DFT results

| Crystal | Symmetry | System | Method | Quantum efficiency at 630 nm [%] | Saturation current density [A/cm²] |
|---|---|---|---|---|---|
| trigonal MoAs2Te2 | #156 | wavelength: 630, thickness: 500, diameter: 5, bias: 0, gap: HSE06, bands: semilocal | a photodiode's simulation (drift-diffusion, with HSE06's gap and AMSET on r2SCAN's bands) | 100 | 848.6 |